According to PBE+D3(BJ), hexagonal tungsten molybdenum sulfide (WMoS4) (No. 187) (+2% [1-100] uniaxial strain) (remark: without LO-TO splitting) has a maximum zone-center phonon frequency (no LO-TO splitting) of 464 1/cm. According to Stillinger-Weber (force field), Hg4SeTe3 (P-43m) (-3.6% uniaxial strain along [111], other dimensions held) (remark: without LO-TO splitting) has a maximum zone-center phonon frequency (no LO-TO splitting) of 205 1/cm.